Simulation summary

crystal, symmetry, system, functional, result
HgAs2, P-3m1, "(11-20) surface, 5.5 Å film", PBEsol, work function Φ 4.32 eV
tetragonal LaIrCoP2, I-4m2, "neutral carbon interstitial, 25-atom simulation cell", vdW-DF, density of electronic states g(E) within roughly 0.4 eV on either side of the Fermi level 0.651 states/eV per atom